DFT results

With LAK on r²SCAN geometries, we obtain for a Zn atom (bonded to 4 O; 3.67 Å from the defect) at interstitial H (charge +1; as a hydroxyl; nearest metals In at 2.4 Å, In at 2.7 Å, Zn at 2.8 Å, Ga at 2.8 Å and In at 2.9 Å) in InGaZnO4 in the amorphous phase (remark: such values missed their lab check; a learned potential made the glass) a quadrupole coupling C_Q of ⁶⁷Zn of 20.2 MHz.
With HSE06 on r²SCAN geometries, we obtain for a Zn atom (bonded to 4 O; 3.35 Å from the defect) at an O vacancy holding one H (charge +1; as H on metal; the missing O was bonded to 1 In, 1 Ga and 1 Zn; nearest metals In at 1.8 Å, Zn at 2.5 Å, Ga at 2.6 Å, In at 3.2 Å and Zn at 3.4 Å) in amorphous mixed oxide of indium, gallium and zinc in the atomic proportions 1:1:4 (remark: such values missed their lab check; a learned potential made the glass; the sign means little, as η is near 1) a quadrupole coupling C_Q of ⁶⁷Zn of -17.0 MHz.
Calculations on a Zn atom (bonded to 4 O at 1.90 to 2.12 Å) in amorphous In-Zn oxide (In:Zn = 1:3) (defect-free, quenched sample 4) with HSE06 on r²SCAN geometries (remark: such values missed their lab check; a learned potential made the glass) yield a quadrupole coupling C_Q of ⁶⁷Zn of 24.7 MHz.
Calculations on a Zn atom (bonded to 4 O at 1.89 to 2.02 Å) in amorphous In-Ga-Zn oxide (In:Ga:Zn = 2:1:1) (defect-free, quenched sample 5) with HSE06 on r²SCAN geometries (remark: such values missed their lab check; a learned potential made the glass) yield a quadrupole coupling C_Q of ⁶⁷Zn of 17.7 MHz.